Calculated properties

Within r2SCAN meta-GGA, tetragonal ZrO2:Mg,Ta (P42/nmc, 6.25% Mg and 12.5% Ta relative to all cations) (stress-free, Zr26Ta4Mg2O64 SQS supercell, one configuration) (remark: the same calculation in r2SCAN+rVV10 missed its lab check) is found to have an energy difference from the polar Pca2_1 phase, E − E(Pca2_1) of 25.9 meV per formula unit.